When the (121) surface of ErScO3 [Pnma] is calculated with r2SCAN, the surface energy is 1.44 J m⁻².
We ran r2SCAN on the (150) surface plane of thorium vanadium oxide ThVO$_{4}$ [Cmc2$_{1}$] and found that its surface energy is 1.07 J m⁻².
We ran r2SCAN on the (001) surface plane of barium iron palladium germanide Ba$_{2}$Fe$_{3}$PdGe$_{4}$ [P4$_{2}$/mcm] and found that its surface energy is 0.77 J m⁻².
We ran r2SCAN on the (110) surface plane of bismuth titanium osmium oxide BiTiOsO$_{6}$ [Pna2$_{1}$] and found that its surface energy is 0.88 J m⁻².
We ran r²SCAN+rVV10 on the MgAs$_{2}$O$_{6}$(0001) surface [P$\bar{3}$1m] and found that its surface energy is 1.26 J m⁻².
When the TaOI$_{2}$Br(001) surface [Cm] is calculated with r²SCAN+rVV10, the surface energy is 0.12 J m⁻².
We ran r2SCAN on the Rb$_{6}$PbMgSc$_{4}$S$_{12}$($\bar{2}$11) surface [P$\bar{1}$] and found that its surface energy is 0.29 J m⁻².
When the Mn$_{2}$SiN$_{3}$(001) surface [Cmc2$_{1}$] is calculated with r2SCAN, the surface energy is 1.29 J m⁻².
We ran r2SCAN on the (10$\bar{1}$1) surface plane of lithium iron aluminum hydride LiFeAlH$_{6}$ [P31c] (spin polarisation off) (remark: perhaps lowered by a distortion) and found that its surface energy is 0.83 J m⁻².
We ran r2SCAN on the (001) surface of NbW2CoB3 [Cmcm] and found that its surface energy is 3.45 J m⁻².
We ran r2SCAN on the (111) surface plane of magnesium niobium nitride Mg$_{2}$NbN$_{3}$ [Cc] and found that its surface energy is 1.78 J m⁻².
We ran r2SCAN on the (0001) surface plane of Y$_{2}$Co$_{3}$Ru intermetallic [R$\bar{3}$m] and found that its surface energy is 1.74 J m⁻².
We ran r2SCAN on the (010) surface plane of Ta$_{6}$NbBi intermetallic [Pmm2] and found that its surface energy is 2.25 J m⁻².
We ran r2SCAN on the YAgOTe(101) surface [P4/nmm] and found that its surface energy is 0.74 J m⁻².
When the (001) surface plane of cerium copper selenide CeCuSe$_{2}$ [P2$_{1}$/c] is calculated with r2SCAN, the surface energy is 0.53 J m⁻².
When the (10$\bar{1}$1) surface plane of cesium barium iodide Cs$_{4}$BaI$_{6}$ [R$\bar{3}$c] is calculated with r2SCAN, the surface energy is 0.15 J m⁻².
We ran r2SCAN on the (112) surface plane of erbium chromium cobalt silicide ErCrCoSi$_{2}$ [P4/nmm] and found that its surface energy is 1.64 J m⁻².
When the (112) surface of Fe7CoRh6 [P4/mmm] is calculated with r2SCAN, the surface energy is 2.32 J m⁻².
When the (201) surface of LaMoN3 [P4mm] is calculated with r2SCAN, the surface energy is 1.23 J m⁻².
When the FeBrCl$_{2}$(31$\bar{1}$) surface [C2/c] is calculated with r²SCAN+U+rVV10 (remark: perhaps lowered by a distortion), the surface energy is 0.14 J m⁻².
We ran r2SCAN on the (01$\bar{1}$5) surface plane of niobium vanadium carbide NbV$_{2}$C$_{2}$ [R$\bar{3}$m] and found that its surface energy is 2.03 J m⁻².
We ran r2SCAN on RbK2LiGe3Si(0 1 1) [Pnma] and found that its surface energy is 0.35 J m⁻².
When the (001) surface of CdTe [Pbca] is calculated with r2SCAN, the surface energy is 0.18 J m⁻².
When the Re$_{3}$HSe$_{4}$(221) surface [Cmcm] is calculated with r²SCAN+rVV10, the surface energy is 0.48 J m⁻².